InSb, Ti at the In position by hybrid DFT (HSE06) -> nearest-neighbour Ti–Sb distance, charge state 0 2.75 Å, off-centre displacement of the Ti atom at charge 0 0.12 Å